Crystal  Space group  System  Functional  Result  lab value
tetragonal CaGa4  I4/mmm  -  r2SCAN  a 4.323 Å; length of lattice vector c 10.62 Å; ρ 5.335 g/cc; mean nearest-neighbour (NN) spacing 2.675 Å; shortest interatomic distance d_min 2.449 Å  a = 4.365, c = 10.65 Å (BaAl4 type)
ZrTiTa2N4  Pmm2  Pb substituting for Ti, 1 in 4  r2SCAN  a 3.048 Å; unit cell dimension b 5.476 Å; length of lattice vector c 5.330 Å; mean dopant-site bond length (CN = 6) 2.456 Å; ΔV/V (per-atom volumes) 3.979 %  -
AgCu2O4  C2/c  Pt substituting for Cu, 1 in 8  r2SCAN  a 7.735 Å; unit cell dimension b 10.18 Å; length of lattice vector c 5.510 Å; mean dopant-site bond length (CN = 4) 1.945 Å; ΔV/V (per-atom volumes) 1.777 %  -
Ba2SrS3  -  slab cut parallel to the (100) plane, approximately 11 Å thick, {110} in cubic notation  PBEsol  a 6.230 Å; unit cell dimension b 13.20 Å; mean nearest-neighbour (NN) spacing 2.977 Å; separation of the outermost nuclei along the surface normal 8.687 Å  -
eta-Ti3N2  -  C(N) center, sublattice concentration 1/14  r2SCAN  a 3.004 Å; length of lattice vector c 21.51 Å; mean dopant-site bond length (CN = 6) 2.110 Å; ΔV/V (per-atom volumes) 0.505 %  -
tetragonal Ta2Ge  I4/mcm  -  r2SCAN  a 6.191 Å; length of lattice vector c 5.239 Å; ρ 14.37 g/cc; mean nearest-neighbour (NN) spacing 2.651 Å; shortest interatomic distance d_min 2.619 Å  -
stannite Cu2ZnSiTe4  -  Ag(Zn) center, sublattice concentration 1/4  r2SCAN  a 5.994 Å; length of lattice vector c 11.90 Å; mean dopant-site bond length (CN = 4) 2.739 Å; ΔV/V (per-atom volumes) 0.522 %  -
Au3Cu2  Immm  -  r2SCAN  a 2.887 Å; unit cell dimension b 3.428 Å; length of lattice vector c 15.33 Å; ρ 15.72 g/cc; mean nearest-neighbour (NN) spacing 2.670 Å; shortest interatomic distance d_min 2.668 Å  -
rhombohedral SrMoF6  R-3  O(F) center, dopant: O, 4.17%  PBEsol  a 6.143 Å; length of lattice vector c 15.04 Å; average distance from the dopant site to its nearest neighbor 1.698 Å; ΔV/V (per-atom volumes) -0.224 %  -
thortveitite-type In2Ge2O7  C2/m  Rh substituting for In, 1 in 6  r2SCAN  a 6.648 Å; unit cell dimension b 8.769 Å; length of lattice vector c 4.905 Å; mean dopant-site bond length (CN = 6) 2.051 Å; ΔV/V (per-atom volumes) -2.046 %  -
orthorhombic SrGeF6  Immm  -  HSE06  a 5.967 Å; unit cell dimension b 5.955 Å; length of lattice vector c 8.431 Å; ρ 3.040 g/cc; mean nearest-neighbour (NN) spacing 1.877 Å; average distance between Ge and its 6 nearest neighbours 1.800 Å  -
monoclinic VPt4  C2/m  Hf(V) center, sublattice concentration 1/6  r2SCAN  a 8.783 Å; unit cell dimension b 3.886 Å; length of lattice vector c 6.210 Å; mean dopant-site bond length (CN = 12) 2.801 Å; ΔV/V (per-atom volumes) 1.543 %  -